First-principles data

1. low-cristobalite SiO2(101) carrying 4.9 single (Q³) SiOH groups per 100 Å², reaction Sn-O-H* + AlMe3 → Sn-O-AlMe2* + CH4 (next cycle's ligand exchange; following O-H* + SnCl4 → O-SnCl3* + HCl and then O-SnCl3* + H2O → O-SnCl2(OH)* + HCl and then O-SnCl2(OH)* + H2O → O-SnCl(OH)2* + HCl and then O-SnCl(OH)2* + H2O → O-Sn(OH)3* + HCl; the grafted Sn is bonded to one O and one OH of the surface), 1.63 nm² supercell: r²SCAN+rVV10 (remark: the starting surface has a lower form) d(Al–O) of the new bond in the product 1.82 Å